compound; space group; system; method; result
zinc-blende GaAs; F-43m; Mg on Ga's site next to a vacancy of As, charge 0, atom: As with 3 Ga at 2.42 to 2.44 Å and 1 Mg at 2.60 Å, 2.6 Å from the defect; r²SCAN; "ground-state q_Bader(As) -0.91 e; defect-induced change in the Bader charge on arsenic -0.24 e"
zinc-blende AlAs; F-43m; O on As's site next to interstitial H, charge +2; r²SCAN; "As Bader charge (mean of 2 atoms, 4.0 Å from defect centre) -1.99 e; Bader charge of one Al atom 4.0 Å from the defect center (lower value of the 2 types at that distance) 1.90 e; q_Bader(Al) at 4.0 Å from the defect centre (mean of 2 atoms, higher-valued of 2 distinct sets there) 2.00 e; As Bader charge (mean of 2 atoms, 4.4 Å from defect centre) -1.99 e; q_Bader(As) for one atom 5.0 Å from the defect center -1.99 e"